Computed values

cubic yttria, Ge incorporated on the Y sublattice paired with an O self-interstitial, charge +2, spin 1/2, on the Y site with 6 O at a mean 2.28 Å, about C1 symmetry, nucleus: Y with 6 O at 2.20 to 2.46 Å, 2.35 Å from the atom with the most spin by DD-PBE0 on HSE06 geometries (remark: the isotropic part lacks core polarization) → isotropic hyperfine constant a of yttrium-89 5.05 MHz, axial component b of the ⁸⁹Y hyperfine tensor (where A∥ = a + 2b) 0.21 MHz